Computed values

AlFeBi2O6 (#148), under biaxial strain of +2% in the (0001) plane, other dimensions fixed / LDA+U / mh* (harmonic average over directions): 1.189 m_0 / max. atomic spin moment ms: 4.208 Bohr magnetons / energy relative to the unstrained structure: 11.29 meV/atom / mean in-plane stress σ∥ (positive = tensile): 7.617 GPa
HfCdSi2O7 (#5) / DFT (PBEsol) / effective mass of electrons: 0.47 m_0
Ti2ZrHfO8 (#82), under biaxial strain of +1.5% in the (001) plane, other dimensions fixed / DFT (PBE) / average nearest-neighbor distance ⟨dNN⟩: 1.922 Å / min. Hf–1NN distance: 2.168 Å / longest Hf–X distance (X = first-shell neighbor): 2.281 Å
WCo2Ni2Si7 (R3m), +1% biaxial strain in the (0001) plane / GFN1-xTB (tight binding) (remark: doubtful: it relaxed to a cell whose proportions differ from the given one's by over 8%) / energy relative to the unstrained structure: 1.718 meV/atom / mean in-plane stress σ∥ (positive = tensile): 1.631 GPa
AlGaInSb3 (#156) / DFT (PBEsol) / B0: 49 GPa
AlGa2ScSe6 (#146) / r2SCAN meta-GGA (remark: doubtful: it includes the strain energy of another functional's geometry) / heat of formation: -0.92 eV atom⁻¹
RhSbCo2O6 (R3) / PBE+U / heat of formation: -1.46 eV atom⁻¹
BST 50/50 (#225), (001) biaxial strain, ε = +0.75% / DFT (PBE) / energy relative to the unstrained structure: 1.282 meV/atom / mean in-plane stress σ∥ (positive = tensile): 2.375 GPa